| Formula | Symmetry | System | Method | Remark | Energy relative to the R-3m order [meV/atom] |
|---|---|---|---|---|---|
| RhCo | Imma | - | GGA-PBEsol | doubtful: it includes the strain energy of another functional's geometry | 1.195 |
| Pb2SSe | Fd-3m | - | MS2 | doubtful: it includes the strain energy of another functional's geometry | -0.065 |
| cobalt monoaluminide | Imma | - | optB88-vdW | doubtful: it includes the strain energy of another functional's geometry | -34.08 |
| CoCu | Fd-3m | - | TPSS | doubtful: it includes the strain energy of another functional's geometry | 1.939 |
| CaMgS2 | Imma | - | LDA | doubtful: it includes the strain energy of another functional's geometry | 21.03 |
| ordered AgCl0.5Br0.5 | Fd-3m | - | LDA | doubtful: it includes the strain energy of another functional's geometry | 0.052 |
| MgAl | Imma | - | MACE-MPA-0 (machine-learned potential) | - | -7.642 |
| CoFe | Fd-3m | - | MEAM (force field) | - | -7.363 |
| CoPd | Imma | - | MEAM (force field) | - | -7.694 |
| Hf2CN | Fd-3m | - | GGA-PBE | doubtful: it includes the strain energy of another functional's geometry | 0.251 |
| TiNbC2 | P4/mmm | - | PET-OMat-S (machine-learned potential) | - | 5.926 |
| ordered Sc0.5Ga0.5N | Imma | - | PET-OMAD-S (machine-learned potential) | - | 27.31 |
| MgZnO2 | Fd-3m | - | MACE-MPA-0 (machine-learned potential) | - | 0.221 |
| NiFe | Fd-3m | - | RPBE | doubtful: it includes the strain energy of another functional's geometry | -0.878 |
| LiGaO2 | Imma | - | GGA-PBE | doubtful: it includes the strain energy of another functional's geometry | 105.8 |
| ScTaC2 | Imma | - | r²SCAN | doubtful: it includes the strain energy of another functional's geometry | 29.29 |
| CoNi | Fd-3m | - | MEAM (force field) | - | 0.151 |
| ordered Hf0.5Zr0.5C | Imma | - | PET-MAD-S 1.6 (machine-learned potential) | - | 0.659 |
| PtPd | Fd-3m | - | r²SCAN | - | 1.699 |
| TiTaC2 | P4/mmm | - | PET-OMat-S (machine-learned potential) | - | -4.583 |
| ordered Hf0.5Zr0.5H2 | Fd-3m | - | LDA | doubtful: it includes the strain energy of another functional's geometry | 2.963 |
| ordered SnS0.5Se0.5 | Fd-3m | - | MS2 | doubtful: it includes the strain energy of another functional's geometry | -0.014 |
| lithium indium ditelluride | P4/mmm | - | GGA-PBEsol | - | 46.65 |
| ScInN2 | P4/mmm | - | PBE0+D3(BJ) | doubtful: it includes the strain energy of another functional's geometry | 30.72 |
| HfWC2 | Fd-3m | - | GGA-PBE | doubtful | 10.29 |
| PdAu | Imma | - | LAK | doubtful: it includes the strain energy of another functional's geometry | -9.802 |
| Pb2SeTe | P4/mmm | P2/m order with 67% unlike pairs | GFN1-xTB (tight binding) | - | 53.01 |
| CaMg | Pm-3m | - | MEAM (force field) | - | -85.78 |
| HfNbC2 | Fd-3m | - | BLYP | doubtful: it includes the strain energy of another functional's geometry | -0.616 |
| ZrTaC2 | Imma | - | GGA-PBE | doubtful: it includes the strain energy of another functional's geometry | 20.67 |
| CoNiSi4 | Imma | - | GFN1-xTB (tight binding) | - | -2.003 |
| BaSrO2 | Imma | C2/m order | LDA | - | 17.82 |